When H in place of one Ir atom 3.8 Å below the Ir(100) surface (H sits at the side of the vacancy, whose formation is included) is calculated with BEEF-vdW on rescaled rev-vdW-DF2 geometries (remark: the same calculation in rev-vdW-DF2 missed its lab check on pure metals; the real surface reconstructs, unlike this one), the substitution energy (H taken from gaseous ½ H2, Ir returned to solid Ir) is 2.19 eV.
We ran HSE06 on r²SCAN geometries on a Ga atom (bonded to 4 O; to 5 O without the defect; 2.38 Å from the defect) at an O vacancy (charge +2; the missing O was bonded to 3 Ga; nearest metals Ga at 2.2 Å, Ga at 2.3 Å, Ga at 2.4 Å, Ga at 2.9 Å and Ga at 3.3 Å) in gallium zinc oxide (amorphous, 5 Ga per 1 Zn) (remark: such values missed their lab check; a learned potential made the glass) and found that its quadrupole coupling C_Q of ⁷¹Ga is 15.6 MHz.
We ran transition-state theory with Eckart tunneling on ωB97M-V//ωB97X-D3(BJ) on the bimolecular gas-phase exchange SnH₃Cl + AlH₃ → SnH₄ + AlH₂Cl (remark: not checked against measurements; overstated, as the saddle lies below the reactants) and found that its log10 of the rate constant in cm³ molecule⁻¹ s⁻¹ (100 °C, high-pressure limit) is -9.4, its log10 of the rate constant in cm³ molecule⁻¹ s⁻¹ (200 °C, high-pressure limit) is -9.5, its log10 of the rate constant in cm³ molecule⁻¹ s⁻¹ (300 °C, high-pressure limit) is -9.8 and its log10 of the rate constant in cm³ molecule⁻¹ s⁻¹ (400 °C, high-pressure limit) is -10.1.
When one Ar atom in glassy SnO₂ (at one cell's lowest site, centred 2.3 Å from the nearest atom of the undisturbed glass, closest contact Ar to O 2.60 Å) is calculated with r²SCAN+rVV10 (remark: not checked against measurements; a learned potential made the glass), the solution energy (from the free gas, negative if bound) is 1.02 eV and the zero-point correction to the solution energy is 0.03 eV.
We ran ωB97M-V/SMD//B3LYP-D4 on the third transition state in the aqueous cleavage of the Si-Si bond of Si(OH)F-Si on an edge of a ten-atom cage cut from silicon and capped with H, as on a (100) face (a cluster model of silicon) by HF with H3O⁺ (3 further explicit waters, etchant at 1 mol/L, its parts already together, associative path; at this point: 2 H transfers) and found that its intrinsic atomic orbital charge on the central Si is 1.64 e and its intrinsic atomic orbital charge on the leaving Si is -0.32 e.
We ran r²SCAN+rVV10//rev-vdW-DF2 on the reaction HI* + O* → OH* + I* on Co/Si-terminated CoSi₂(110) (remark: not checked against measurements) and found that its reaction energy (each species adsorbed separately) is -0.88 eV.
We ran HISS on hydrogen interstitial near the heterointerface of an amorphous Al₂O₃ film on amorphous SiO₂ (1.5 Å into the amorphous Al2O3 from interface 1, bonded to 1 O at charge +1, bonded to 2 Al at charge -1) (remark: one site in one model; its depth differs with its charge; the same calculation in HSE06 missed its lab check) and found that its transition level above valence band of amorphous Al2O3 (+1/-1) is 4.48 eV.
We ran LDA on polar orthorhombic (Pca21) ZrO₂ with Sn on 6.25% of the cation sites ((001) film at +2% biaxial strain, one quasi-random Zr30Sn2O64 cell, single domain, axis 1 the long one and 3 along the polarization as counted from fluorite) (remark: not checked against measurements) and found that its piezoelectric constant e33 is -2.62 C/m², its piezoelectric constant e31 is -2.97 C/m², its piezoelectric constant e32 is -2.24 C/m², its piezoelectric constant e15 is -0.50 C/m² and its piezoelectric constant e24 is 0.54 C/m².
We ran CCSD(T)//ωB97X-D3(BJ) on the gas-phase dissociation NbCl4(SMe) → NbCl3(SMe) + Cl (remark: not checked against measurements; some of this molecule's thresholds have a large triples correction) and found that its bond dissociation energy at 0 K is 2.95 eV.
When the dissociation of adsorbed MoBr₄ into adsorbed MoBr₃ and Br on H-precovered Mo(110) (10.7 H atoms per nm²) (1.12 nm² cell) is calculated with rev-vdW-DF2 (remark: this method missed its lab check on clean surfaces' barriers; any barrier to entering the layer is left out), the energy of the transition state relative to the gas-phase reactant is -4.37 eV.
We ran r²SCAN+rVV10 on a freestanding ZrO₂ membrane with (101) faces and 6 cation layers, derived from the tetragonal P42/nmc polymorph (indexed on a 3.6 × 3.6 × 5.2 Å cell, bare, doped with 2 Gd for Zr and 1 O vacancy per 45 Å² cell, dopants in the middle layers) (remark: not checked against measurements; the doped film is only metastable) and found that its mean change on doping in the bond vectors of cation layer 1 (counted from the surface, mean of both faces) is 0.14 Å, its mean change on doping in the bond vectors of cation layer 2 (counted from the surface, mean of both faces) is 0.14 Å and its mean change on doping in the bond vectors of cation layer 3 (counted from the surface, mean of both faces) is 0.36 Å.
When an O atom (bonded to 2 In and 2 Zn; 2.77 Å from the defect) at interstitial H (charge +1; as a hydroxyl; nearest metals Ga at 2.4 Å, Ga at 2.5 Å, In at 2.6 Å, Ga at 2.7 Å and In at 3.0 Å) in amorphous indium gallium zinc oxide with an atomic ratio of In:Ga:Zn = 1:2:1 is calculated with LAK on r²SCAN geometries (remark: such values missed their lab check; a learned potential made the glass), the quadrupole coupling C_Q of ¹⁷O is -1.93 MHz.